Calculated properties

crystal	space group	case	method	remark	result
a-In–Ga–Zn–O with cation ratio In:Ga:Zn = 4:1:1	-	In atom (bonded to 5 O; 3.88 Å from the defect) at an O vacancy holding one H (charge -1; as H on metal; the missing O was bonded to 3 In and 1 Zn; nearest metals In at 1.9 Å, Zn at 2.2 Å, In at 2.3 Å, In at 2.5 Å and Ga at 3.2 Å)	HSE06 on r2SCAN geometries	such values missed their lab check, which had only other elements; a learned potential made the glass; it may ionize in a larger cell; metals trap two of the electrons, and in HSE06 such forms are almost never as stable as charge +1	C_Q (e²qQ/h) of ¹¹⁵In 191 MHz
anatase TiO2 supercell of 16 formula units with 1 Dy and 1 Ta substituting for Ti	-	lowest-energy config. found, stress σ = 0, s.g. P1, ideal anatase axes a ≤ b	GGA-PBEsol	not checked against measurements	a-axis lattice constant 3.802 angstrom; cell length b 3.802 angstrom; c 9.740 angstrom; cell volume per formula unit 35.20 Å^3; maximum absolute deviation of the lattice angles α, β, γ from 90° 0.4 degrees
non-crystalline In-Ga oxide of metal composition In:Ga = 1:5	-	O atom (bonded to 2 In and 1 Ga; 3.48 Å from the defect) at interstitial H (charge +1; as a hydroxyl; nearest metals Ga at 2.3 Å, Ga at 2.5 Å, Ga at 2.7 Å, In at 2.9 Å and In at 3.1 Å)	HSE06 on r2SCAN geometries	such values missed their lab check; a learned potential made the glass	¹⁷O C_Q 6.48 MHz
monoclinic ZrO2	P21/c	Ir on Zr's site, charge +3, spin 2, about C1 symmetry, nucleus: O with 1 Ir at 1.88 Å and 2 Zr at 2.26 to 2.48 Å, 1.88 Å from the atom with the most spin	DD-PBE0 on HSE06 geometries	-	¹⁷O A_iso -7.96 MHz; anisotropic ¹⁷O hyperfine coupling constant b (A∥ = a + 2b) 8.38 MHz; ¹⁷O NQCC -4.64 MHz; N↑ − N↓ in the atom's Voronoi cell 0.398 electrons
single Na_ad on bare, dimerized Ge(100) (buckled, p(2×2))	-	-	transition-state theory on r2SCAN+rVV10	this method missed its lab check on barriers; it lies within the top layers, so is no ordinary adatom; may depend on the cell and k-mesh	hopping rate per path in the second easiest direction at 25 °C 1.5e+08 s⁻¹; hopping rate per path in the second easiest direction at 100 °C 9.4e+08 s⁻¹; hopping rate per path in the second easiest direction at 250 °C 7.6e+09 s⁻¹; hopping rate per path in the second easiest direction at 400 °C 2.4e+10 s⁻¹
detachment of CH2CHCHCH from surface-bound Rh(CH2CHCHCH), with both CH2CHCHCH and Rh staying adsorbed, on Rh(100)	-	-	harmonic transition-state theory on RPBE//rev-vdW-DF2	-	log10(k_f/s⁻¹) at 200 °C 7.7; log10(k_f/s⁻¹) at 300 °C 8.5; log10(k_f/s⁻¹) at 400 °C 9.1; log10 k_b (s⁻¹ per site, unit coverages) at 300 °C 8.9
SnO2 (amorphous)	-	reaction Sn-O + H2O → Sn-OH + H-O of one molecule with one Sn-O bond, bond selected as typical, Sn–O distance 2.05 Å, first shell of 6 O for the attacked Sn and 3 Sn for the leaving O, Sn–O–Sn angles involving the bond 102°, 130°	PBE0-D3(BJ) on r2SCAN+rVV10 geometries	not checked against measurements; a learned potential made the glass; other bonds change too; the search is unsure in glasses with a metal; includes a lasting rearrangement of the glass	relative energy ΔE of the reactant complex (free gas + empty glass = 0) 1.19 eV
gaseous CBr2I2	-	name: dibromodiiodomethane	binary-encounter-Bethe (BEB) theory on G0W0 levels//ωB97X-D3(BJ)	not checked against measurements	electron-impact ionisation rate coefficient for Maxwellian electrons at kT = 2 eV 1e-15 m³/s; electron-impact ionisation rate coefficient for Maxwellian electrons at kT = 3 eV 7.4e-15 m³/s; electron-impact ionisation rate coefficient for Maxwellian electrons at kT = 5 eV 4.2e-14 m³/s; electron-impact ionisation rate coefficient for Maxwellian electrons at kT = 10 eV 1.9e-13 m³/s
non-crystalline In-Zn oxide of metal composition In:Zn = 5:1	-	O atom (bonded to 4 In; 3.57 Å from the defect) at an O vacancy (charge +2; the missing O was bonded to 3 In; nearest metals In at 2.2 Å, In at 2.4 Å, In at 2.7 Å, Zn at 2.9 Å and In at 3.4 Å)	HSE06 on r2SCAN geometries	such values missed their lab check; a learned potential made the glass	¹⁷O C_Q 2.31 MHz
pristine AlN (10-10) facet	-	surface Al atom (bonded to 3 N, and to As of the adsorbate; level with the adsorbate-free surface's top heavy atom; one of 2 alike) beside reacted AsH3 (split into AsH2 (on Al) and H (on N)), adsorbate coverage of 1.08 per nm²	HSE06 ΔSCF on r2SCAN+rVV10 geometries	its lab check passed, but had no case like this; its calibration, in a metal, may not carry over; other products may be lower	Al 2p3/2 core-level binding energy (CLBE, from the surface's pre-adsorption vacuum level, aligned to one measured peak) 77.66 eV
monoclinic hafnia	-	interstitial W atom (W(i)), total spin moment of 0 μB in the 0 charge state and 1 μB in the -1 charge state	DD-r2SCAN + one-dimensional multiphonon theory with HSE06 coupling	the spin is unsure; a lower electronic state was found; from an extrapolated curve; such values missed their lab check badly, and real capture can be far faster	direct non-radiative multiphonon capture cross-section for electrons at 300 K, defect initially in charge state 0 1.1e-15 cm²
third intermediate (INT3) in the aqueous hydrolysis of the Si-N bond of SiF3-NHSi(CH3)3, a cluster model of SiCN	-	3 further explicit waters, in pure water, associative path; at this point: adduct	B3LYP-D4/C-PCM	-	r(Si–N_leaving) 1.941 angstrom; d(Si–O) of the new bond 1.641 angstrom; bond angle between the newly attached and departing groups 88 degrees
B* on Mo(100)	-	1.3 B/nm², most stable site	RPBE on rescaled rev-vdW-DF2 geometries	the same calculation in rev-vdW-DF2 missed its lab check on pure metals	boron adsorption energy ΔE_ads referenced to BH3(g) − 3/2 H2(g) (negative values are exothermic) -2.09 eV
gas-phase formation of AlH2(CH3) and CH4 from AlH(CH3)2 and H2 by protonolysis	-	-	PBE0-D3(BJ)//ωB97X-D3(BJ)	-	H(products) − H(reactants) at 298 K -13.6 kJ mol⁻¹
gaseous Bi(NH2)3	-	name: triamidobismuth	binary-encounter-Bethe (BEB) theory on Hartree-Fock orbitals with an ωB97M-V threshold	this method missed its lab check	total electron ionization (EI) cross-section maximum 12.2 Å²
short-circuited NiAl/KNbO3/NiAl (001) heterostructure with Ni-terminated NiAl and with KNbO3 in the tetragonal P4mm phase	-	16 cation planes thick, ending in NbO2 below and KO above, CsCl-type NiAl strained to fit the film, abrupt single-domain model, polarized toward the top interface, at the interface that the polarization points toward	r2SCAN+rVV10	not checked against measurements	2D density of O(film)···Ni(electrode) close contacts 6.3 per nm²; shortest distance from a film oxygen atom to an electrode nickel atom 2.00 angstrom; ⟨d⟩ of O(film)–Ni(electrode) contacts 2.00 angstrom; 2D density of K(film)···Ni(electrode) close contacts 31.7 per nm²; shortest distance from a film potassium atom to an electrode nickel atom 2.51 angstrom; ⟨d⟩ of K(film)–Ni(electrode) contacts 3.34 angstrom
InGaZnO4 (amorphous, quench rate = 3 K/ps)	-	O atom (bonded to 1 In and 3 Zn; 3.88 Å from the defect) at interstitial H (charge -1; as H on metal; nearest metals Ga at 1.8 Å, In at 1.9 Å, Ga at 2.6 Å, In at 2.8 Å and Zn at 3.5 Å)	LAK on r2SCAN geometries	such values missed their lab check; a learned potential made the glass; usually not the lowest form at this charge; includes a lasting rearrangement of the glass	¹⁷O C_Q 1.11 MHz
low-cristobalite SiO2(101) (single-silanol coverage: 4.9 nm⁻²)	-	band of the wag of NH2 bonded to Hf and N (mixed with the bend of OH bonded to Hf and Si; one mode per cell) at the reacting site after the step O-HfCl3* + N2H4 → O-HfCl2(NHNH2)* + HCl (earlier: HfCl4 binds at O-H and loses Cl as HCl), A_cell = 1.6 nm²	GGA-PBEsol	such values missed their lab check in r2SCAN+rVV10; another conformer than in r2SCAN+rVV10; the product may have lower forms	harmonic normal-mode frequency 1043 1/cm
hafnon (hafnium silicate)	-	complex of an Al substitutional on Si and a Ti substitutional on Hf (Al(Si)–Ti(Hf)), lowest-energy structure taken separately for each charge	HSEsol	not checked against measurements	lowest of the three principal elastic dipole components, charge -1, Fermi level pinned to the VBM (positive = lattice dilation) -5.4 eV; intermediate principal value of the elastic dipole tensor (positive = expansive) for charge state -1, Fermi level at the VBM -4.8 eV; largest principal value of the elastic dipole tensor in charge state -1 with the Fermi level at the VBM (positive for lattice expansion) 4.8 eV
gaseous TiCl2(NH2)	-	name: amidodichlorotitanium	G0W0@ωB97X-D3(BJ)//ωB97X-D3(BJ)	not checked against measurements	negative of the energy of occupied level 1 relative to vacuum, counted from the highest, degenerate levels grouped 8.7 eV; negative of the energy of occupied level 2 relative to vacuum, counted from the highest, degenerate levels grouped 10.8 eV; negative of the energy of occupied level 3 relative to vacuum, counted from the highest, degenerate levels grouped 11.9 eV; negative of the energy of occupied level 4 relative to vacuum, counted from the highest, degenerate levels grouped 12.1 eV; negative of the energy of occupied level 5 relative to vacuum, counted from the highest, degenerate levels grouped 12.6 eV; negative of the energy of occupied level 6 relative to vacuum, counted from the highest, degenerate levels grouped 13.1 eV
interstitial H near the interfaces of Hf0.5Zr0.5O2 over SiO2 on Si(001)	-	0.6 Å into a-SiO2 from interface 2 (first SiO2-Hf0.5Zr0.5O2 interface), bonded to 1 O for q = +1, to 1 Hf for q = -1	HSE	one site in one model; one charge is only metastable; the H stays a proton, with its electrons on the stack's own atoms; its depth differs with its charge; this method missed its lab check; includes rebonding	mass-weighted distortion ΔQ (0/-1) 13.1 amu^½ Å
tetragonal STO	-	Rh substitutional on Ti (Rh(Ti)), charge 0, spin 1/2, about C1 symmetry, nucleus: Rh with 6 O at 1.93 to 2.01 Å, part of the defect and with the most spin	HSE	transition-metal guests' couplings missed their lab check; some of the distortion may be the host's own; the orbital term is left out, and may be large	isotropic ¹⁰³Rh hyperfine coupling a 41.5 MHz; anisotropic ¹⁰³Rh hyperfine constant b (A∥ = a + 2b) 23.7 MHz
a-In2O3	-	O atom (bonded to 4 In; 2.82 Å from the defect) at interstitial H (charge -1; as a hydroxyl; nearest metals In at 2.5 Å, In at 2.6 Å, In at 2.6 Å, In at 2.7 Å and In at 3.0 Å)	r²SCAN	not checked against measurements; a learned potential made the glass; it may ionize in a larger cell; metals trap two of the electrons, and in HSE06 such forms are almost never as stable as charge +1; includes a lasting rearrangement of the glass; without the cell's charged background, about 0.2 eV higher per unit of positive charge; with the core hole its sign may differ	O 1s binding energy shift without final-state effects, relative to the O average in the defect-free film 0.09 eV; initial-state chemical shift of the O 1s XPS binding energy from the same atom's defect-free value 0.11 eV
Ir(acac)3* on Ir(111) with 23.6 B* per nm²	-	1.61 nm² cell, acac: acetylacetonate	r2SCAN+rVV10//rev-vdW-DF2	the same calculation in rev-vdW-DF2 missed its lab check on clean surfaces; the search may have missed a lower arrangement of the layer; the clean surface was searched harder than the layer	ΔE_ads relative to the clean surface (positive = weaker adsorption) 1.15 eV
N2* -> 2 N* on Al-terminated NiAl(100)	-	-	RPBE//rev-vdW-DF2	-	transition-state energy relative to the adsorbed reactant 0.85 eV; saddle-point energy with respect to the gaseous reactant 0.71 eV
complex of H with a Ge dangling bond (three Ge neighbors) in the vicinity of the Ge(001)/GeO2 interface	-	depth in Ge = 1.5 Å, relative to interface 2	HISS	one site in one model; shallow levels aren't counted; a lower structure may be missing	equilibrium charge state for any Fermi level position in the Ge gap 0.00 e
GaN(11-20) surface without adsorbates	-	reaction Mg(C5H5)2(g) → MgC5H5* + C5H5* (dissociative adsorption; MgC5H5 goes to the Ga atom and C5H5 to the N atom) at two top atoms that face each other across a trough (bare Ga and bare N), lateral cell area of 1.14 nm²	rev-vdW-DF2//r2SCAN+rVV10	not checked against measurements	reactant adsorption energy (negative if bound) -1.62 eV
monoclinic gallium(III) oxide	-	complex of a Ca substitutional on Ga and a Zr substitutional on Ga (Ca(Ga)–Zr(Ga)), charge +1, spin 1/2, on the Ga site with 6 O at a mean 2.00 Å and the Ga site with 6 O at a mean 2.00 Å, about C1 symmetry, nucleus: Ga with 6 O at 1.93 to 2.07 Å, 2.07 Å from the atom with the most spin	HSE	-	⁶⁹Ga quadrupolar coupling constant C_Q 15.0 MHz; quadrupolar asymmetry parameter η_Q 0.63; N↑ − N↓ in the atom's Voronoi cell -0.005 electrons; s-orbital spin population in the atom's PAW sphere -0.003 electrons; PAW-sphere p spin population of the atom -0.005 electrons
W in place of one Si atom 3.4 Å below the Si/Ti-terminated TiSi(210) surface	-	axes b < c < a	rev-vdW-DF2	-	vertical position of W above the clean surface's outermost atoms -3.44 angstrom; W off-centering distance 0.34 angstrom; d_min(W–Si) 2.52 angstrom; d_min(W–Ti) 2.52 angstrom; W Bader charge -1.03 e; maximum host-atom displacement 0.27 angstrom
near-interface Si dangling bond with three C back-bonds at Al2O3/4H-SiC(0001)	-	0.8 Å into the 4H-SiC from interface 1, the Si face, (0001), of 4H-SiC against Al2O3, total charge 0, reaction: Si-H → H in one of that atom's back bonds	HISS	one path at one site in one model; the same calculation in HSE06 missed its lab check	energy barrier from the initial state to the transition state 3.60 eV; reverse barrier 0.24 eV; reaction energy ΔE_r (E_FS − E_IS) 3.37 eV
second transition state in the aqueous cleavage of the Si-Si bond of SiF3-SiH2CH3 (a cluster model of carbon-doped silicon) by HF2⁻	-	3 further explicit waters, etchant at 1 mol/L, associative path; at this point: Si-F forms and H transfer	B3LYP-D4/C-PCM	-	Si–Si(leaving group) distance 2.352 angstrom; unsigned wavenumber of the imaginary mode 191 1/cm; bond-forming Si–F distance 2.300 angstrom; bond angle between the attacking and departing groups 79 degrees
antiparallel CdI2-type CaBr2 bilayer along the AbC AcB → AbC BaC sliding path	-	stacking sequence read from the bottom up, capital letters denote anions	rev-vdW-DF2	the same calculation in r2SCAN+rVV10 missed its lab check; sensitive to the choice of valence shells	width of a shear domain wall in the Frenkel–Kontorova model 3.04 nm